Simulation summary

With MACE-MPA-0 (machine-learned potential), we obtain for Ge replacing Si in C11b NbSi₂ (1 in 18) an energy of substitution of 0.31 eV.

Calculations on SiGe in #156 with PBE yield an atomic volume of 22.1 A^3/atom.

With r2SCAN, we obtain for a (010)-oriented film of NaO₂ (about 8 Å thick, with S for the outermost O) a WF of 5.05 eV.

Calculations on Al replacing Si (site 4 of 4) in W₃MoSi₈ in #10 (1 in 16) with PBEsol (remark: doubtful: it includes the strain energy of another functional's geometry) yield an energy of substitution of 0.34 eV.

With LDA, we obtain for Al5InGa2N8 in Cm a m_e* of 0.26 m_e.

Calculations on Bi replacing Ti (site 2 of 2) in SrPbTi₂O₆ in #99 (25% Bi) with PBE yield a unit-cell edge length a of 3.914 Å, a unit-cell edge length c of 9.529 Å, a doped-site bond distance d_avg, averaged over the 5 nearest neighbours of 2.193 Å and a ΔV/V (per-atom volumes) of 15.59 %.

With r2SCAN, we obtain for a neutral Ge interstitial in Si₂GeN₄ in #1 (28-atom cell) a maximum atomic displacement in the host lattice of 0.280 Å.

With r2SCAN, we obtain for alpha-Sr₂VO₄ in #139 (remark: doubtful: it includes the strain energy of another functional's geometry) a formation energy of -3.07 eV/atom.